{"formula": "MgHgZn₂S₄", "sg": "R3m", "case": "under biaxial strain of +2.4% in the (0001) plane", "xc": "r²SCAN+D4", "energy relative to the unstrained structure [meV atom⁻¹]": 8.938, "mean biaxial stress (tension positive) [GPa]": 2.700}
{"formula": "CdGa₂SiN₄", "sg": "I4̄2m", "case": "under 10 GPa", "xc": "PBEsol", "cell volume per atom [Å³/atom]": 11.0}
{"formula": "Li3Ga", "sg": "Fm-3m", "xc": "HSE12s", "lowest ω_opt(Γ) (< 0 if imaginary) [cm⁻¹]": 204.2}
{"formula": "NaBiHf₂O₆", "sg": "Imm2", "xc": "r2SCAN", "m_e* [mₑ]": 0.61}
{"formula": "Ca₃BAsO₃", "sg": "P6₃/mmc", "xc": "BLYP", "calculated energy band gap [eV]": 2.23}
{"formula": "MgTe", "sg": "Fm-3m", "xc": "RPA@r²SCAN", "ΔH_f [eV per atom]": -1.06, "experiment": "MgTe (wurtzite, P63mc): formation enthalpy -209.3 kJ/mol (298 K)"}
{"formula": "HgMg₃Se₃Te", "sg": "P3m1", "case": "ε_biax = +2.4% in the (112̄0) plane, all other strains zero", "xc": "B3LYP+SOC", "calculated lowest direct bandgap [eV]": 1.042, "energy relative to the unstrained structure [meV atom⁻¹]": 9.544, "mean biaxial stress (tension positive) [GPa]": 2.066}
{"formula": "Cd₃Zn₂Se₄Te", "sg": "Cm", "xc": "Stillinger-Weber (force field)", "cell volume per atom [Å³/atom]": 26.8}